Crystal & Case & Theory & Remark & Surface stress along the 7.67 Å cell edge (tensile positive) [N/m] & τ⊥ (surface stress normal to the 7.67 Å cell edge, tension positive) [N/m] & Magnitude of the surface stress fxy (x along the 7.67 Å cell edge) [N/m] \\
\hline
a free-standing (111) film of 6 cation layers cut from cubic (fluorite, Fm-3m) CeO2 & 1×2 cell, bare & r2SCAN+rVV10 & not checked against measurements & 3.59 & 3.58 & 0.00 \\